Simulation summary

With PBE+D3(BJ), we obtain for tellurium on a lattice site in gray arsenic (sublattice concentration 1/32) (remark: doubtful: it includes the strain energy of another functional's geometry) a substitution energy of 0.67 eV. Calculations on gallium on a lattice site in palladium in Fm-3m, #225 (sublattice concentration 1/27) with RPBE (remark: doubtful: it includes the strain energy of another functional's geometry) yield a substitution energy of -2.18 eV. With WC, we obtain for nitrogen replacing carbon (site 2 of 3) in 6H-silicon carbide (sublattice concentration 1/24) (remark: doubtful: it includes the strain energy of another functional's geometry) a substitution energy of -0.76 eV. With PET-MAD-S 1.6 (machine-learned potential), we obtain for hafnium replacing titanium in Ti3Pt in Pm-3n, #223 (sublattice concentration 1/24) a substitution energy of 0.33 eV. With DFT-LDA, we obtain for antimony replacing selenium in CdHgSSe in P3m1, #156 (sublattice concentration 1/9) a substitution energy of 1.88 eV. Calculations on platinum replacing iridium in LaIrSi3 in I4mm, #107 (sublattice concentration 1/5) with PET-OMat-S (machine-learned potential) yield a substitution energy of -0.05 eV. With r2SCAN meta-GGA, we obtain for tungsten replacing hafnium in tetragonal hafnium dihydride (sublattice concentration 1/16) a substitution energy of 3.12 eV. With PET-OMAD-S (machine-learned potential), we obtain for Zn substituting for Ga in zinc-blende GaAs in F-43m (1 in 16) a substitution energy of 0.50 eV.